bare non-crystalline InGaZnO4, surface Zn atom (bonded to 3 O, and to Cl of the adsorbate; 1.7 Å below the adsorbate-free surface's top heavy atom) beside intact adsorbed MoO2Cl2, adsorbate coverage of 0.86 per nm² by r²SCAN on r²SCAN+rVV10 geometries (remark: one small patch, and a learned potential made the glass; partly dissociated, with a bond stretched by over 18%; at best metastable, as a reacted form is lower) -> ground-state Bader charge of Zn 1.26 e, net Bader charge of the core-ionized zinc atom, core-hole charge included 1.84 e